Simulation summary

compound & space group & case & theory & remark & result \\
\hline
amorphous In-Ga-Zn oxide (In:Ga:Zn = 2:1:2) & - & In atom (bonded to 5 O at 2.09 to 2.20 Å), defect-free, quenched sample 3 & r²SCAN with semicore states & such values missed their lab check, which had only other elements; a learned potential made the glass & C_Q(¹¹⁵In) 140 MHz \\
inward diffusion of C at the Rh(111) surface & - & 1.8 C atoms/nm², from its most stable site up to 2.15 Å deep to that 2.15 to 4.3 Å deep & BEEF-vdW on rescaled rev-vdW-DF2 geometries & - & overall activation barrier E_a (not ZPE-corrected) 2.35 eV \\
β-Si3N4(0001) covered with NH2 (6.0 nm⁻²) and NH (6.0 nm⁻²) & - & band of the symmetric N-H stretch of NH2 bonded to Si (2 modes per cell) at the reacting site after the step N-H* + Hf(NMe2)4 → N-Hf(NMe2)3* + HNMe2, 1.5 nm² supercell & rev-vdW-DF2 & not checked against measurements; the product may have lower forms & IR intensity per cell from the dynamic dipole normal to the surface 9.0 km/mol \\
P21/c ZrO2 co-doped with 6.25% Sc on the cation sublattice and 3.12% F on the anion sublattice & - & zero stress, one Zr30Sc2O62F2 special quasirandom structure (SQS) & LDA & not checked against measurements & total energy relative to the ferroelectric orthorhombic phase (Pca21) -38.1 meV per formula unit \\
InGaZnO4 & P2/m & Al on Ga's site next to Zn on Ga's site, Ga and Zn ordered in rows, charge 0, spin 1/2, about Cs symmetry, nucleus: In with 6 O at 2.15 to 2.27 Å, 3.12 Å from the atom with the most spin & HSE06 & the isotropic part lacks core polarization & smallest-magnitude principal value of the ¹¹⁵In hyperfine tensor -12.4 MHz; A(¹¹⁵In) principal value (second largest in magnitude) -12.7 MHz; largest-magnitude principal component of the indium-115 hyperfine interaction -14.4 MHz \\
amorphous Al2O3 with 7.2 OH per nm² & - & reaction O-H* + MoO2Cl2 → O-MoO2Cl* + HCl at a full inhibitor layer of methanesulfonic acid (bound by MeSO3H + OH* → CH3SO3* + H2O; 3.6 per nm²), 1.11 nm² cell & r²SCAN+rVV10 & not checked against measurements; one patch of a glass that a learned potential made; the slab has a lower form & E_TS relative to the separated reactants 1.01 eV; transition-state energy relative to the adsorbed state 1.95 eV; energy of the adsorbed products relative to the separated reactants 0.16 eV; reaction energy including product desorption, relative to the separated reactants 0.39 eV \\
freestanding InSe monolayer with two adjacent Se vacancies in the same Se plane & - & - & dielectric-dependent range-separated hybrid r²SCAN & - & favoured charge state q for E_F in the middle of the gap 0.00 e; upper end of the range of stable charges 2 e; most negative stable charge state -2 e \\
gaseous [ZnMeBr]2 & - & - & PBE0-D3(BJ) & - & Zn-C bond length (central atom to ligand) 1.935 Å; Zn-Br bond length (central atom to ligand) 2.454 Å; partial charge on the central Zn from IAO population analysis 1.23 e; QTAIM charge on the central Zn 0.92 e; through-space distance between the two central atoms 3.340 Å \\
gas-phase dissociative electron attachment e⁻ + ZnH(SMe) → ZnH + SMe⁻ & - & - & CCSD(T)//ωB97X-D3(BJ) & not checked against measurements & reaction threshold energy from thermochemistry at 0 K 1.66 eV \\
*CH3O → *CH3 + *O over Ir(111) & - & - & RPBE//rev-vdW-DF2 & - & reaction barrier measured from the adsorbed reactant 1.41 eV \\
SiOCH model surface of methylated a-SiO2 (2.8 Si-CH3/nm², 1.4 OH/nm²) & - & reaction O-H* + Ru(C6H6)(chd) → O-Ru(C6H6)(chd·H)* (Ru(C6H6)(chd) = (benzene)(1,3-cyclohexadiene)ruthenium) at a full inhibitor layer of (dimethylamino)trimethylsilane (bound by SiMe3(NMe2) + H* → SiC3H9* + C2H7N; 0.7 per nm²), surface cell area 1.45 nm², p = 10 Pa & transition-state theory on ωB97M-V//r²SCAN+rVV10 & not checked against measurements; one patch of a glass that a learned potential made; the product can fall back, so it assumes a further step that takes 1 s; the slab may have a lower form; with estimated vibrations & log10 of the site-normalised net rate (s⁻¹) at 150 °C, parallel reactions not considered -17.3; log10 of the site-normalised net rate (s⁻¹) at 250 °C, parallel reactions not considered -14.9; log10 of the site-normalised net rate (s⁻¹) at 350 °C, parallel reactions not considered -14.8 \\
surface-bound WO2 on silicon-terminated tetragonal WSi2(112) & - & - & r²SCAN+rVV10//rev-vdW-DF2 & the same calculation in rev-vdW-DF2 missed its lab check; the surface itself rearranges & E_ad (negative = bound) -6.46 eV; energy of formation from W(s), H2O(g) and H2(g) -1.68 eV \\
gas-phase reaction Ta(NtBu)(NEtMe)3 + SiH4 → Ta(NtBu)H(NEtMe)2 + SiH3(NEtMe) & - & - & ωB97M(2)//PBE0-D3(BJ) & not checked against measurements; the saddle lies below the separated products & one-step activation enthalpy at 298 K relative to the separated reactants 38.7 kJ/mol \\
two-atom system of uncharged In and Sn in free space & - & lowest electronic state found, relative to the separated-atom limit & scalar-relativistic Hartree-Fock & not checked against measurements & E_int at R = 0.35 Å 9186.7 eV; E_int at R = 0.4 Å 6381.9 eV; E_int at R = 0.45 Å 4641.3 eV; E_int at R = 0.5 Å 3464.9 eV; E_int at R = 0.6 Å 1978.4 eV; E_int at R = 0.7 Å 1147.9 eV \\
wurtzite-structure AlN containing 16.7 at.% magnesium and 16.7 at.% tin relative to total cations & - & cell and ions relaxed to zero stress, one Al32Mg8Sn8N48 SQS cell, single ferroelectric domain & HSE06 & not checked against measurements & stiffness coefficient C11 332 GPa; stiffness coefficient C12 125 GPa; stiffness coefficient C13 100 GPa; stiffness coefficient C33 310 GPa; stiffness coefficient C44 97 GPa \\
gas-phase dissociative electron attachment e⁻ + Cu(CNMe) → Cu⁻ + CNMe & - & CNMe: methyl isocyanide & PBE0-D3(BJ)//ωB97X-D3(BJ) & not checked against measurements & reaction threshold energy from thermochemistry at 0 K -0.34 eV \\
gaseous SiFBr2 & - & name: dibromofluorosilyl radical & ωB97M-V//ωB97X-D3(BJ) & - & bromine 4p content of the orbital vacated by vertical electron removal 34 %; silicon 3p content of the orbital vacated by vertical electron removal 29 %; silicon 3s content of the orbital vacated by vertical electron removal 26 %; fluorine 2p content of the orbital vacated by vertical electron removal 5 %; proportion of the orbital vacated on vertical ionisation lying outside the occupied shells of the free atoms 5 %; √⟨r²⟩ of the orbital emptied upon vertical ionization 1.9 Å \\
*CH3CHC → *CH2CHC + *H over Ru(10-11) & - & - & RPBE//rev-vdW-DF2 & not checked against measurements & reaction energy with each species adsorbed separately -0.16 eV \\
monoclinic HfO2 & - & Ta at an interstitial site, spin state with total moment 0 μB for defect charge +3 and 1 μB for defect charge +2 & HISS & the spin is unsure; this method missed its lab check & E(+3/+2) - E_VBM 4.01 eV; E_CBM - E(+3/+2) 2.57 eV \\
N on O's site in amorphous In-Ga-Zn oxide (In:Ga:Zn = 2:1:1) & - & at an O site originally bonded to Ga at 1.87 Å, In at 2.05 Å, In at 2.14 Å & r2SCAN & a learned potential made the glass; not checked against measurements, and a related check on crystals missed; a single hole may be bound too weakly; one site in one model; the holes would rather be in the valence band & E_CBM - E(+1/0) 1.23 eV; E(+1/0) - E_VBM -0.18 eV \\
TiF2* + H* → TiF* + HF* on TiN(100) (N/Ti termination) & - & - & rev-vdW-DF2 & this method missed its lab check; freeing the products takes more than this barrier; a reactant or product has no intact minimum & E_act vs. separately adsorbed reactants 2.44 eV \\
(110) surface of silicon with every outermost atom terminated by a single hydrogen atom & - & etch step (*Si)(*SiH)SiCl2 + HCl(g) → (*SiH)SiCl3 + *SiH (HCl breaking the Si-Si back bond; once the site has reacted with 1 HCl), 1.25 nm² supercell & RPBE//r²SCAN+rVV10 & not checked against measurements & reactant adsorption energy (negative if bound) 0.03 eV; E(product) − E(separated reactants) -1.89 eV \\
6-atom Al nucleus on a Cu(111) substrate & - & most stable structure located, not reacted with the substrate & RPBE & the same calculation in r2SCAN+rVV10 missed its lab check; a larger cell may hold a lower, longer shape & E_b/n relative to isolated adatoms (positive = attractive) 0.49 eV; detachment energy of one atom to an isolated adatom 0.77 eV; excess energy per atom relative to the bulk metal 0.03 eV; per-atom atomization energy of the supported cluster, to free atoms and the bare surface 3.13 eV; energy to split into supported clusters of 4 and 2 atoms 1.26 eV; energy to split into supported clusters of 3 and 3 atoms 1.33 eV \\
GaN(10-10), with one F on each top Ga and one H on each top N & - & surface F atom (bonded to Ga; accepting an H bond from N; level with the surface's top heavy atom; one of 6 alike) & HSE06 ΔSCF on r²SCAN+rVV10 geometries & its lab check passed, but had no case like this & F 1s binding energy (referenced to the vacuum level, calibrated to one measured line) 690.47 eV \\
cubic Laves phase CuBe2 & - & monocrystalline with (110) top facet, current flow in the plane of that facet and normal to [1-10], zero surface specularity & r²SCAN + a Boltzmann size-effect model & not checked against measurements; its bulk resistivity comes from a calculation that missed its lab check & resistivity at 295 K for a film thickness of 5 nm 16.7 uOhm cm; resistivity at 295 K for a film thickness of 10 nm 11.4 uOhm cm; resistivity at 295 K for a film thickness of 20 nm 8.23 uOhm cm \\
wurtzite-structure AlN containing 4.17 at.% zinc and 4.17 at.% hafnium relative to total cations & - & zero stress, one Al44Zn2Hf2N48 special quasirandom structure (SQS) & HSE06 & the same calculation in r2SCAN+rVV10 missed its lab check & square of the thickness-mode electromechanical coupling factor k_t 8.4 % \\
gaseous GeH3(NH2) & - & - & PBE0-D3(BJ) & - & shortest Ge-H bond length (center to ligand) 1.526 Å; largest Ge-H separation between central Ge and a ligand H 1.538 Å; Ge-N bond length (central atom to ligand) 1.839 Å; partial charge on the central Ge from IAO population analysis 0.65 e; QTAIM charge on the central Ge 1.60 e \\
the reaction SiBrCl3* → SiBrCl2* + Cl* on Si-terminated NbSi2(10-12) & - & - & rev-vdW-DF2 & - & length of the breaking Si-Cl bond in the transition state 2.17 Å; TS imaginary mode frequency with a frozen slab (absolute value) 84 cm^-1; net Bader charge of the adsorbate at the transition state -0.27 e; ZPE correction to E_a,fwd -0.02 eV \\
clean Ge(100)-p(2×2) with buckled dimers & - & reaction SiH3Cl → SiH3* + Cl*, 1.28 nm² surface unit cell & r²SCAN+rVV10 & not checked against measurements & energy of the adsorbed products relative to the separated reactants -1.35 eV \\
SiO2 on 4H-SiC(1-100) & - & added F atom (bonded to 1 Si at 1.59 Å; 1.1 Å into the amorphous SiO2 from the interface) at a Si dangling bond (backed by three C) with added F (charge 0; 0.3 Å into the amorphous SiO2 from the interface) in a stack & HSE06 & one small model of the interface & ground-state IAO charge of F -0.52 e \\
2H-AlN & - & H at an interstitial site, charge 0, spin 1/2, about C3v symmetry, nucleus: Al with 4 N at 1.89 to 1.90 Å, 2.45 Å from the atom with the most spin, mean of 3 alike & PBEsol on HSE06 geometries & this charge is never the stable one & e²qQ/h of ²⁷Al 1.35 MHz; Voronoi spin population of the atom 0.001 electrons \\
gaseous Si(OEt)2 & - & name: diethoxosilicon & B2GP-PLYP-D3(BJ)//ωB97X-D3(BJ) & not checked against measurements; more diffuse functions might bind the anion more; the ion is at best metastable & adiabatic electron affinity (EA_a) -0.27 eV; vertical electron detachment energy of the anion 0.07 eV \\